{"formula": "alpha-quartz SiO2", "sg": "P3221", "case": "As on Si's site next to B on Si's site, in its lowest form at each charge", "xc": "hybrid DFT (HSE06)", "remark": "not checked against measurements", "transition level above valence band (+1/0) [eV]": 0.72, "pressure coefficient of the transition level's height above the valence band (+1/0) [meV/GPa]": 64, "pressure coefficient of the transition level's depth below the conduction band (+1/0) [meV/GPa]": 41}
{"formula": "amorphous InGaZnO4", "case": "O atom (bonded to 1 In, 1 Ga and 2 Zn; 3.45 Å from the defect) at an O vacancy (charge 0; the missing O was bonded to 1 In, 1 Ga and 2 Zn; nearest metals Zn at 1.5 Å, Ga at 2.0 Å, Zn at 2.3 Å, In at 2.9 Å and Ga at 3.3 Å)", "xc": "DFT (r2SCAN)", "remark": "such values missed their lab check; a learned potential made the glass", "quadrupole coupling C_Q of ¹⁷O [MHz]": -1.27, "field-gradient asymmetry η": 0.61}